DFT results

β-Si3N4(0001) with surface group densities of 6.0 nm⁻² (OH) and 6.0 nm⁻² (NH), MoO2Cl2 adsorbed on a full inhibitor layer of bis(dimethylamino)dimethylsilane (bound by SiMe2(NMe2)2 + H* → SiC4H12N* + C2H7N; 2.0 per nm²), less one molecule per cell,, supercell area 1.50 nm², p_gas = 10 Pa by transition-state theory on rev-vdW-DF2//r²SCAN+rVV10 (remark: not checked against measurements; the slab has a lower form; with estimated vibrations) -> log10 of the equilibrium fractional coverage by the intact molecule, ignoring reactions (400 °C) -7.3
SnF4(001), reaction Sn(CH3)* + 3 F* → Sn vacancy + SnF3(CH3)(g) at a top Sn atom (originally bonded to 6 F), simulation cell with a 1.65 nm² cross-section parallel to the surface by ωB97M-V//r²SCAN+rVV10 (remark: not checked against measurements) -> desorption energy of the etch product 4.47 eV
Mg_i in amorphous InGaZnO4, charge state +2, averaged over cells by r²SCAN+rVV10 on r²SCAN geometries (remark: not checked against measurements; a learned potential made the glass) -> barrier to migrate 10 Å from its lowest site 2.42 eV
bare Mo(110) slab, Hf atom (bonded to 4 N, and to Mo of the surface) of intact adsorbed Hf(NMe2)4, areal coverage of 0.89 per square nanometer by r²SCAN ΔSCF on r²SCAN+rVV10 geometries (remark: its lab check passed, but had no case like this; its calibration, in a metal, may not carry over; less sure for a transition metal in a compound) -> core-level Hf 4f7/2 binding energy (from the Fermi level, calibrated to one measured line) 15.11 eV
ZnF2(s) (space group P42/mnm), etch reaction ZnF2(s) + Hhfac(g) → ZnF(hfac)(g) + HF(g) by RPBE//r²SCAN+rVV10 (remark: only r2SCAN+rVV10 has a lab check's verdict) -> overall reaction energy per atom removed 1.03 eV
an extra F atom in amorphous WN, mean over cells, at the most stable site by r2SCAN (remark: a learned potential made the glass) -> distance from F to the nearest host atom 2.08 Å, coordination number of F 4
Mo2C (space group Pbcn), Ru on C's site by optB86b-vdW on r²SCAN geometries (remark: not checked against measurements) -> solution energy (against bulk Ru and diamond) 5.14 eV
dissociative electron capture by gaseous MoO2F2 to give MoOF2 + O⁻ by ωB97M-V//ωB97X-D3(BJ) (remark: not checked against measurements; unsure, as CCSD(T) disagrees) -> thermochemical threshold energy at 0 K 4.60 eV
TiSi (space group Pnma), interstitial H, most stable site, H next to 4 Ti and 4 Si by r2SCAN -> Bader charge of H -0.55 e, Bader volume of H 4.7 Å³
CH2F2 adsorbed on TiN(111) with a full monolayer of NH at the next N lattice sites, adsorbed as the whole molecule, 1.08 per square nanometre by r²SCAN+rVV10 (remark: an idealized termination) -> shortest nonbonded distance from adsorbate F to surface H 2.25 Å, largest change in C-F bond length on adsorption 0.007 Å, largest change in C-H bond length on adsorption 0.001 Å
HfO2:Gd (Pca2₁, 12.5% cation-site substitution, 3.12% of O sites vacant for charge balance), (001) film, εxx = εyy = -2%, single SQS cell (Hf28Gd4O62) by LDA (remark: not checked against measurements) -> mean static permittivity (at fixed strain) 21.7, static permittivity normal to the film (at fixed strain) 24.3, mean optical permittivity 5.05, static permittivity along the long axis a (at fixed strain) 19.0, static permittivity along b (at fixed strain) 21.8, static permittivity along the polar axis c (at fixed strain) 24.3
cubic ZrZn22 (space group Fd-3m) by rev-vdW-DF2 -> shortest Zn-Zn distance 2.493 Å, shortest Zn-Zr distance 3.002 Å